{"formula": "NbHf2Se3Te3", "sg": "No. 156", "case": "biaxial ε∥ = -1%, (0001) plane", "xc": "r²SCAN+rVV10", "lattice strain Δd/d0 of the (0001) planes [%]": 0.495}
{"formula": "Al5Ni4Co", "sg": "No. 156", "case": "biaxial ε∥ = -1.2%, (0001) plane", "xc": "GGA-PBEsol", "lattice strain Δd/d0 of the (0001) planes [%]": 0.719}
{"formula": "Sr2SiGeH12", "sg": "No. 166", "case": "biaxial ε∥ = +1.2%, (0001) plane", "xc": "HSE", "lattice strain Δd/d0 of the (0001) planes [%]": -0.244}
{"formula": "6R-TaS2", "case": "biaxial ε∥ = -1.5%, (0001) plane", "xc": "r²SCAN+D3(BJ)", "lattice strain Δd/d0 of the (0001) planes [%]": 0.507}
{"formula": "HfZr2S2Se4", "sg": "No. 156", "case": "biaxial ε∥ = +1.5%, (0001) plane", "xc": "r²SCAN+rVV10", "lattice strain Δd/d0 of the (0001) planes [%]": -0.756}
{"formula": "Mn3Fe2Co2", "sg": "R3m", "case": "+1% biaxial strain in the (0001) plane", "xc": "r²SCAN", "lattice strain Δd/d0 of the (0001) planes [%]": -0.448}
{"formula": "Hf2CS MAX phase", "case": "biaxial ε∥ = -3%, (0001) plane", "xc": "r²SCAN", "lattice strain Δd/d0 of the (0001) planes [%]": 1.994}
{"formula": "Li6UO6", "sg": "R-3m", "case": "+1% biaxial strain in the (0001) plane", "xc": "r²SCAN", "lattice strain Δd/d0 of the (0001) planes [%]": -0.509}
{"formula": "TiNBr", "sg": "R-3m", "case": "+0.75% biaxial strain in the (0001) plane", "xc": "r²SCAN+D3(BJ)", "lattice strain Δd/d0 of the (0001) planes [%]": -0.464}
{"formula": "hexagonal ZrO", "sg": "P-62m", "case": "+1.5% biaxial strain in the (0001) plane", "xc": "r²SCAN", "lattice strain Δd/d0 of the (0001) planes [%]": -1.076}
{"formula": "Sn3TaS8", "sg": "No. 164", "case": "biaxial ε∥ = -1%, (0001) plane", "xc": "r²SCAN+D3(BJ)", "lattice strain Δd/d0 of the (0001) planes [%]": 0.598}
{"formula": "SbBSe", "sg": "No. 166", "case": "biaxial ε∥ = +1.5%, (0001) plane", "xc": "r²SCAN+rVV10", "lattice strain Δd/d0 of the (0001) planes [%]": -0.614}